Calculated properties

LAK gives BaSrZrSnO6 (F-43m) an E_form of -3.1 eV atom⁻¹.
DFT (r2SCAN) gives beta-Ge3N4 (remark: doubtful: it includes the strain energy of another functional's geometry) an E_form of -0.2 eV atom⁻¹. As measured, Ge3N4 (phase not stated) has a formation enthalpy of -65.3 kJ/mol, or -0.0967 eV/atom (298 K).
DFT (PBEsol) predicts that ordered GeSe0.5Te0.5 (Cm) (Cm chemical order, 39% hetero-pairs) has an E_form of -0.2 eV atom⁻¹.
SCAN gives InI (F-43m) an E_form of -0.4 eV atom⁻¹. Experiment gives InI (Cmcm) a formation enthalpy of -116.3 kJ/mol (298 K).